Calculated properties

Crystal & Symmetry & System & Method & Remark & Result \\
\hline
the reaction Mo(CH3NCH2)(N(CH3)2)3* → Mo(N(CH3)2)3* + CH3NCH2* on Si-terminated tetragonal MoSi2(112) & - & - & optB88-vdW//rev-vdW-DF2 & this method puts whole depositions too far uphill & reaction energy (each species adsorbed separately) -1.64 eV \\
uncovered monoclinic HfO$_2$ ($\bar{1}$11) & - & etch step CCl4(g) → CCl3 (near the surface, with no covalent bond to it) + Cl (on 1 Hf), where the CCl3 is held as a cation (CCl4 breaking its C-Cl bond), 1.31 nm² supercell & r2SCAN+rVV10 & the saddle may be that of another motion & zero-point correction to the activation barrier (from the adsorbed state) -0.01 eV; zero-point correction to the transition-state energy (relative to the separated reactants) 0.02 eV \\
low-density non-crystalline InGaZnO$_4$ (mass density 5.24 g/cm³) & - & O atom (bonded to 3 In and 1 Zn; 3.89 Å from the defect) at interstitial H (charge -1; as H on metal; nearest metals In at 1.7 Å, Ga at 3.1 Å, Ga at 3.5 Å, Zn at 3.7 Å and Ga at 3.7 Å) & DFT-r2SCAN & not checked against measurements; a learned potential made the glass; usually not the lowest form at this charge; without the cell's charged background, about 0.2 eV higher per unit of positive charge; with the core hole its sign may differ & initial-state O 1s binding-energy shift (relative to its element's mean in the defect-free film) 0.18 eV; initial-state O 1s binding-energy shift (relative to the same atom without the defect) -0.34 eV \\
[ZrCl(OH)(H$_2$O)$_6$]²⁺(aq) & - & spin singlet, dodecahedral coordination & ωB97M-V/SMD//B3LYP-D4 with no outer waters & - & HOMO energy -10.751 eV; LUMO energy (may be a diffuse state) 0.313 eV; continuum solvation energy -993.6 kJ/mol; dipole moment (about the center of mass) 17.23 D \\
PbAu$_2$ & Fd$\bar{3}$m & cell and coordinates from the r²SCAN meta-GGA & LAK & - & product ρλ of resistivity and mean free path (constant mean free path) 43.6 ×10⁻¹⁶ Ω m² \\
perovskite compound SrTiO$_3$ & - & (111) film at +1% biaxial strain, space group Cc, pseudocubic axes a ≤ b ≤ c & DFT (LDA) & not checked against measurements; functionals disagree on how polar it is; the cell is polar, so this may be a frozen ferroelectric's response; omits the quantum motion that keeps real SrTiO3 non-polar & ionic polarization from formal charges 7.4 μC/cm² \\
tetragonal perovskite TiBaO$_3$ & - & $\mathrm{Co_{i}}$ & DFT-r2SCAN & the perfect host is probably unstable at 0 K; this charge state isn't settled & distance from the Co atom to its nearest neighbour, O (charge +4) 1.77 Å; distance from the Co atom to its nearest neighbour, O (charge +3) 1.82 Å; distance from the Co atom to its nearest neighbour, O (charge +2) 1.85 Å; distance from the Co atom to its nearest neighbour, O (charge +1) 1.92 Å \\
Mn-substituted polar orthorhombic HfO$_2$ with Mn on 3.12% of cation sites and 1.56% of the O sites vacant to compensate it & - & cell and ions relaxed to zero stress, single Hf$_{31}$MnO$_{63}$ SQS cell & DFT (LDA) & not checked against measurements & lattice constant a 5.177 Å; lattice constant b 4.973 Å; lattice constant c 5.009 Å \\
OsNbTe$_4$ & Pmn2$_1$ & crystal structure from r²SCAN, cell edges a, b, c in order of increasing length & PBEsol + Boltzmann transport with a constant mean free path & the same calculation in r2SCAN missed its lab check; without dispersion, so weakly bound layers or chains may lie too far apart; so anisotropic that a polycrystal's value can lie far from the mean & ordinary weak-field Hall coefficient at 295 K (negative if electron-like) (field along a) 28.4 ×10⁻¹⁰ m³/C; ordinary weak-field Hall coefficient at 295 K (negative if electron-like) (field along b) 10.3 ×10⁻¹⁰ m³/C; ordinary weak-field Hall coefficient at 295 K (negative if electron-like) (field along c) 15.8 ×10⁻¹⁰ m³/C; ordinary weak-field Hall coefficient at 295 K (negative if electron-like) (averaged over directions) 18.2 ×10⁻¹⁰ m³/C \\
bare α-Al2O3(0001) & - & surface Al atom (bonded to 5 O; 1.6 Å below the adsorbate-free surface's top heavy atom) beside reacted NbCl5 (split into Cl4Nb (on Al and O) and Cl (on Al)), coverage 0.73 per nm² & r2SCAN ΔSCF on r2SCAN+rVV10 geometries & its lab check passed, but had no case like this; its calibration, in a metal, may not carry over; other products may be lower & core-level Al 2p3/2 binding energy (from the vacuum level of the adsorbate-free surface, calibrated to one measured line) 79.34 eV \\
cyclopentadiene adsorbed on Al/Ir-terminated IrAl(110) & - & - & rev-vdW-DF2 & - & zero-point energy change on adsorption 0.06 eV; net Bader charge on the adsorbate -0.41 e; work function change on adsorption (one adsorbate per 1.02 nm²) -0.93 eV; highest harmonic wavenumber of the adsorbate 3069 cm-1 \\
α-cristobalite SiO$_2$(101) surface with 2.4 OSi(CH3)3 and 2.4 OH groups per nm² & - & O atom (bonded to C and Al) of intact adsorbed AlMe2(OiPr), at a coverage of 0.61/nm² & PBEsol ΔSCF on r2SCAN+rVV10 geometries & its lab check passed, but had no case like this; one of several forms of this termination & core-level O 1s binding energy (from the vacuum level of the adsorbate-free surface, calibrated to one measured line) 535.19 eV; core-level O 1s binding-energy shift (relative to the substrate's own line) -2.03 eV \\
Ta$_4$N$_5$ & I4/m & $\mathrm{Si_{N}}$, energetically preferred site among the inequivalent ones & optB86b-vdW on r2SCAN geometries & not checked against measurements & solution energy (against bulk Si and N2) 4.94 eV \\
bare TiN(100) slab & - & reaction Hacac → C5H7O2* + H* (by C-H scission, with the H going to the surface's N; Hacac = acetylacetone (enol)), surface cell area 1.16 nm² & optB88-vdW//r2SCAN+rVV10 & r2SCAN+rVV10 missed its lab check on barriers & activation barrier (from the adsorbed state) 1.43 eV; transition-state energy (relative to the separated reactants) -0.52 eV \\
third transition state in the aqueous cleavage of the Si-N bond of Si(NH2)2F-NHSiH3 (a cluster model of silicon nitride) by HF2⁻ with NH4⁺ & - & 3 further explicit waters, etchant at 1 mol/L, its parts already together, associative path; at this point: Si-F forms & B3LYP-D4/C-PCM & - & Si-N distance (bond to the leaving group) 1.715 Å; magnitude of the imaginary frequency 96 cm-1; Si-F distance (forming bond) 2.657 Å; angle between the forming bond and the bond to the leaving group 177 degrees \\
polar orthorhombic (Pca21) ZrO2 with Se on 6.25% of the anion sites & - & stress-free, Zr32O60Se4 cell & r2SCAN+rVV10 & - & volume per cation site 35.55 Å³; mean polar displacement of the anions from their fluorite sites 0.344 Å \\
RhF$_6$(a) + AlH$_2$(a) → RhF$_5$(a) + AlH$_2$F(a) on a Rh(111) surface & - & - & r2SCAN+rVV10//rev-vdW-DF2 & this method puts whole depositions too far uphill; the energy of spin polarization is rev-vdW-DF2's; a bond is so stretched that an adsorbate may be little more than its pieces; the slab's lower magnetic state isn't used & reaction energy (each species adsorbed separately) -3.89 eV \\
amorphous In-Ga-Zn oxide (In:Ga:Zn = 2:1:1) & - & In atom (bonded to 5 O; to 6 O without the defect; 2.29 Å from the defect) at an O vacancy (charge +2; the missing O was bonded to 2 In and 2 Zn; nearest metals Zn at 1.8 Å, Zn at 2.1 Å, In at 2.3 Å, In at 2.7 Å and Ga at 3.3 Å) & DFT-r2SCAN & not checked against measurements; a learned potential made the glass; includes a lasting rearrangement of the glass; without the cell's charged background, about 0.2 eV higher per unit of positive charge; with the core hole its sign may differ & initial-state In 1s binding-energy shift (relative to its element's mean in the defect-free film) 0.07 eV; initial-state In 1s binding-energy shift (relative to the same atom without the defect) 0.16 eV \\
gas-phase dissociation MoCp(OH)2⁻ → Mo(OH)2 + Cp⁻ & - & - & ωB97M-V//ωB97X-D3(BJ) & not checked against measurements & dissociation energy at 0 K 2.60 eV \\
cyclo[CCHCHCHCH] adsorbed on Ni-terminated δ-Ni2Si(100) (axes b < a < c) & - & - & rev-vdW-DF2 & this method missed its lab check & formation energy (against CH4(g) and H2(g)) 5.41 eV \\
c-CH$_2$CH$_2$CH$_2$CHCH$_2$CH$_2$CHCH/Cu(111) & - & - & r2SCAN+rVV10//rev-vdW-DF2 & the same calculation in rev-vdW-DF2 missed its lab check & formation energy (against CH4(g) and H2(g)) 8.01 eV \\
gas-phase dissociation In(CH2tBu)Cl2⁺ → InCl2 + CH2tBu⁺ (rearranged) & - & - & ωB97M-V//ωB97X-D3(BJ) & not checked against measurements; the ion is at best metastable & dissociation energy at 0 K -0.10 eV \\
amorphous In-Ga-Zn oxide (In:Ga:Zn = 3:1:1) & - & O atom (bonded to 3 In and 1 Zn; to 2 In and 1 Zn without the defect; 1.91 Å from the defect) at an O vacancy holding one H (charge -1; as H on metal; the missing O was bonded to 2 In and 1 Zn; nearest metals In at 1.6 Å, In at 2.1 Å, In at 2.2 Å, Zn at 2.6 Å and Zn at 3.1 Å) & DFT-r2SCAN & not checked against measurements; a learned potential made the glass; it may ionize in a larger cell; metals trap two of the electrons, and in HSE06 such forms are almost never as stable as charge +1; without the cell's charged background, about 0.2 eV higher per unit of positive charge; with the core hole its sign may differ & initial-state O 1s binding-energy shift (relative to its element's mean in the defect-free film) -0.27 eV; initial-state O 1s binding-energy shift (relative to the same atom without the defect) 0.07 eV \\
gaseous GaMe(O2CH) & - & name: (formato)(methyl)gallium & ωB97X-D3(BJ) & - & Ga-C distance (center to ligand) 1.987 Å; Ga-O distance (center to ligand) 2.071 Å; C-Ga-O angle 109 degrees; O-Ga-O angle 64 degrees \\
CHCHCCCH adsorbed on Ni/Si-terminated NiSi(111) & - & - & rev-vdW-DF2 & - & net Bader charge on the adsorbate -3.16 e; work function change on adsorption (one adsorbate per 1.16 nm²) -0.43 eV; highest harmonic wavenumber of the adsorbate 3046 cm-1 \\
bixbyite Y$_2$O$_3$ & - & $\mathrm{In_{Y}}$, Wyckoff 8a site, 6-fold coordinated by O, mean neighbour distance 2.28 Å & r2SCAN with HSE06 band edges & such peaks were too low in GaN & emission peak if radiative (hole capture at charge -2) 3.09 eV \\
anatase modification of TiO$_2$ & - & (001) film strained 50% of the way to the lattice of CaRuO3, space group I41/amd, the ideal anatase cell's axes a ≤ b & DFT-PBEsol & not checked against measurements & lattice constant a 3.789 Å; lattice constant b 3.789 Å; lattice constant c 9.479 Å; volume per formula unit 34.02 Å³ \\
zinc-blende GaP & F-43m & vacancy of P, charge +1, atom: Ga with 3 P at 2.31 Å, 2.7 Å from the defect & PBEsol ΔSCF on r2SCAN geometries & such values missed their lab check, which had only other elements & core-level Ga 2p binding-energy shift (relative to the perfect crystal) 0.62 eV \\
thermal ALD of Ru on Ru(10-15) from Ru(C6H6)(chd), then H2 & - & doses: 10 Pa for 2 s then 100 Pa for 10 s, with 5 s purges, chd: 1,3-cyclohexadiene & a mean-field microkinetic model on rev-vdW-DF2 (worse than guessing on published processes) & this model missed its lab check; every site acts as a step edge in the model; the precursor already loosens a ligand as it lands; the model has no sink for the precursor's carbon, so any that stays limits growth; no growth of Ru, with solid C favoured; that may be false, as this functional puts deposition too far uphill & net Ru growth per cycle (100 °C) 0.00 atoms/nm²; net Ru growth per cycle (200 °C) 0.00 atoms/nm² \\
reaction TiCl4* + Si* → TiCl3* + SiCl* on Si-terminated TiSi(210) (axes b < c < a) & - & - & harmonic transition-state theory on r2SCAN+rVV10//rev-vdW-DF2 & the same calculation in rev-vdW-DF2 missed its lab check on barriers & log10 of the backward rate constant in s⁻¹ (300 °C, per site at unit coverages) 5.8 \\
ScAl & Pm-3m & 0.2 at.% excess Sc & PBEsol + dilute-defect thermodynamics & the same calculation in r2SCAN missed its lab check on diffusion in compounds & effective activation energy at 300 °C of diffusion by the Al vacancy, formation plus migration 2.61 eV; effective activation energy at 300 °C of diffusion by the Sc vacancy, formation plus migration 2.84 eV; effective activation energy at 300 °C of diffusion by the Al antisite-vacancy pair, formation plus migration 4.60 eV; effective activation energy at 300 °C of diffusion by the Sc antisite-vacancy pair, formation plus migration 2.33 eV; effective activation energy at 300 °C of diffusion by the divacancy, formation plus migration 3.08 eV; effective activation energy at 300 °C of diffusion by the Al interstitial, formation plus migration 4.64 eV \\
aqueous cleavage of the Ga-O bond of Ga(OH)2(H2O)-OSi(OH)3 (a cluster model of a silicate of Ga) by acid hydrolysis with H3O⁺ & - & 3 additional explicit water molecules, 1 M etchant, hydrolysis & ωB97M-V/SMD//B3LYP-D4 & this method missed its lab check; the metal has fewer neighbors than in many solids, so may react far more easily than its film; the metal may hold too few waters; ωB97M-V's barriers on metals are below measured ones; forms with a further bridge, which can be much lower, were left out & Gibbs energy barrier at 25 °C (largest rise from the reactants or any minimum reached first) 30.8 kJ/mol; log10 of the Eyring rate per bond in s⁻¹ (25 °C, 1 mol/L of etchant) 7.4 \\